Calculated properties

Q: What does PET-OMAD-S (machine-learned potential) give for Zn$_2$GeSiSb$_3$P (P1)?
A: The enthalpy of formation is -0.02 eV/atom.

Q: What does PBEsol give for MnFrCl$_3$ (P6$_3$/mmc) (remark: not the ground state)?
A: The enthalpy of formation is -1.49 eV/atom.

Task: estimate the PBEsol result for TiOs2Ge (Fm-3m).
Answer: enthalpy of formation -0.38 eV/atom

Q: What does optB88-vdW give for LiSn2I5 (C2)?
A: The enthalpy of formation is -1.02 eV/atom.